{"compound": "α-cristobalite SiO2(101) surface with 4.9 single silanol groups per nm²", "system": "Hf atom (in C2H8AlHfO3; bonded to 3 O, and to 2 O of the surface) of the adsorbed product of the step Hf-O-H* + AlMe3 → Hf-O-AlMe2* + CH4 (earlier: HfCl4 binds at O-H and loses Cl as HCl, then H2O replaces the grafted group's Cl with OH, releasing HCl (three times)), coverage 0.61 per nm²", "method": "HSE06 ΔSCF on r2SCAN+rVV10 geometries", "remark": "not checked against measurements; the product may have lower forms; less sure for a transition metal in a compound", "Hf 4f7/2 BE shift from Hf with 4 bonded Cl neighbors in HfCl4 vapor [eV]": -1.33}
{"compound": "bixbyite indium oxide", "system": "Sn incorporated on the In sublattice, S6-symmetric In site, charge +1, no free-carrier scattering, 1e20 defects/cm³", "method": "r2SCAN + T-matrix and Boltzmann transport", "remark": "this method missed its lab check on dopants that give free carriers", "mean rate of pure mass-difference scattering of phonons by defects at 0.5 THz [ns⁻¹]": 1.8e-05, "mean rate of pure mass-difference scattering of phonons by defects at 1 THz [ns⁻¹]": 0.00030, "mean rate of pure mass-difference scattering of phonons by defects at 1.5 THz [ns⁻¹]": 0.0017, "mean rate of pure mass-difference scattering of phonons by defects at 2 THz [ns⁻¹]": 0.0068, "mean rate of pure mass-difference scattering of phonons by defects at 3 THz [ns⁻¹]": 0.12, "mean rate of pure mass-difference scattering of phonons by defects at 4 THz [ns⁻¹]": 0.11}
{"compound": "PbTiO3 perovskite", "system": "(001) film at 0% biaxial strain, space group Amm2", "method": "DFT-LDA", "remark": "not checked against measurements", "strain energy E_strain relative to the zero-stress cell [meV per formula unit]": 13.4, "mean in-plane stress σ∥ (tension positive) [GPa]": -0.5}
{"compound": "zinc blende GaN doped with 8.33% Y on the cation sites", "system": "stress-free, one quasi-random Ga44Y4N48 cell", "method": "r²SCAN", "remark": "not checked against measurements", "unit-cell edge length a [angstrom]": 4.561}
{"compound": "a-HfO2 (6.7 OH/nm²)", "system": "HfCl4 adsorbed on a full inhibitor layer of ethanol (bound by EtOH + OH* → C2H5O* + H2O; 5.9 per nm²), less one molecule per cell,, 1.19 nm² cell, gas at 10 Pa", "method": "transition-state theory on r2SCAN+rVV10", "remark": "not checked against measurements; it binds more strongly between the inhibitors; one patch of a glass that a learned potential made; rates may be too high at low temperature; with estimated vibrations", "log10 of the equilibrium site occupancy (fraction of sites) by the intact molecule at 250 °C, neglecting reactions": -7.9}
{"compound": "diamond (carbon)", "system": "C vacancy neighboring a C vacancy, charge +1, spin 1/2, about Cs symmetry, nucleus: C with 4 C at 1.54 to 1.56 Å, 2.43 Å from the atom with the most spin, mean of 2 alike, the lower in isotropic coupling's size of 2 such", "method": "HSE", "remark": "may be spin-contaminated", "smallest-magnitude principal component of the carbon-13 HFC tensor [MHz]": 18.7, "intermediate-magnitude principal value of the ¹³C hyperfine tensor [MHz]": 18.9, "principal ¹³C hyperfine coupling constant of largest magnitude [MHz]": 28.0, "core-polarization contribution to the ¹³C isotropic hyperfine coupling constant [MHz]": -2.89}
{"compound": "one K atom on free-standing monolayer 1T-PtSe2 with two Se vacancies, one in each face and as close as they can be", "method": "rev-vdW-DF2 on r2SCAN+rVV10 geometries", "remark": "the same calculation in r2SCAN+rVV10 missed its lab check", "binding energy at the global-minimum site with respect to the free atom, positive if bound [eV]": 2.80, "ETS − E_free atom for penetration through the sheet [eV]": -0.29, "energy of the lowest-energy site referenced to the adatom on the pristine sheet [eV]": -1.02, "energy at the top of the pass-through path measured from the adatom state on the pristine monolayer [eV]": 1.50}
{"compound": "H interstitial near the m-HfO2(001)/a-SiO2 interface", "system": "2.3 Å into the monoclinic HfO2 from interface 2, bonded to 1 O at charge +1, bonded to 2 Hf at charge -1", "method": "TASK", "remark": "one site in one model; one charge is only metastable; its depth differs with its charge; the same calculation in HSE06 missed its lab check", "height of the +1/0 charge-state transition level above the valence band maximum of monoclinic HfO2 [eV]": 6.02}
{"compound": "ZnF2(110)", "system": "reaction Zn* + 2 F* + Sn(acac)2(g) → Zn vacancy + ZnF(acac)(g) + SnF(acac)(g) at a top Zn atom (originally bonded to 5 F), 1.65 nm² cell", "method": "RPBE//r2SCAN+rVV10", "remark": "r2SCAN+rVV10 missed its lab check on which materials etch", "ΔE_overall per atom removed [eV]": 0.99}
{"compound": "bare (10-10) face of beta-Si3N4", "system": "surface Si atom (bonded to 3 N; 0.1 Å below the surface's top heavy atom; one of 3 alike)", "method": "r2SCAN ΔSCF on r2SCAN+rVV10 geometries", "remark": "its lab check passed, but had no case like this", "Si 2p3/2 binding energy (referenced to the vacuum level, calibrated to one measured line) [eV]": 108.28, "XPS chemical shift of Si 2p3/2 from the substrate component [eV]": 0.89, "initial-state part of BE(Si 2p3/2) − BE(substrate Si 2p3/2) [eV]": 0.82, "Si 2p3/2 final-state shift vs. the substrate line [eV]": 0.07}
{"compound": "BHCl(ads) on Mo(321)", "method": "r2SCAN+rVV10//rev-vdW-DF2", "remark": "the same calculation in rev-vdW-DF2 missed its lab check; some starts fell apart, so it may be short-lived", "formation energy referenced to gas-phase BH3, HCl and H2 [eV]": -3.35}
{"compound": "amorphous InGaZnO4 of low density (5.24 g/cm³)", "system": "Ga atom (bonded to 4 O; 3.16 Å from the defect) at an O vacancy (charge +2; the missing O was bonded to 1 In and 2 Ga; nearest metals Ga at 1.9 Å, Ga at 2.2 Å, In at 2.7 Å, Ga at 3.2 Å and Zn at 3.5 Å)", "method": "r²SCAN", "remark": "not checked against measurements; a learned potential made the glass; without the cell's charged background, about 0.2 eV higher per unit of positive charge; with the core hole its sign may differ", "Ga 1s XPS binding energy shift (initial-state approximation) referenced to the mean of all Ga sites in the defect-free film [eV]": 0.24, "Ga 1s BE shift (initial state only, same atom, defective minus pristine) [eV]": 0.08}
{"compound": "Si–C bond cleavage by HF in the low-k organosilicate cluster model SiF3-CH3 in aqueous solution", "system": "4 further explicit waters, etchant at 1 mol/L, associative path", "method": "B3LYP-D4/C-PCM", "remark": "this method missed its lab check", "rise in G at 25 °C evaluated between the same two points as the ωB97M-V barrier [kJ/mol]": 158.5}
{"compound": "added Al atom in hydrogenated amorphous silicon carbide with 42% H (SiC:H)", "system": "charge +3, mean over cells' lowest sites", "method": "r²SCAN", "remark": "the glass is a bond-switching model", "total magnetisation [μ_B]": 0}
{"compound": "amorphous 4:1:1 indium-gallium-zinc oxide", "system": "In atom (bonded to 5 O at 2.09 to 2.16 Å), defect-free, quenched sample 1", "method": "r2SCAN with semicore states", "remark": "such values missed their lab check, which had only other elements; a learned potential made the glass", "¹¹⁵In C_Q [MHz]": 190}
{"compound": "bare Si(100), with buckled dimers (p(2×2))", "system": "Br atom (bonded to Si of the surface) of reacted TiBr4 (split into Br3Ti (on Si) and Br (on Si)), coverage 0.85 per nm²", "method": "PBEsol ΔSCF on r2SCAN+rVV10 geometries", "remark": "not checked against measurements; other products may be lower", "Br 3d5/2 core-level shift (CLS) from the line of Br bound to Ti in gas-phase TiBr4 [eV]": -2.13}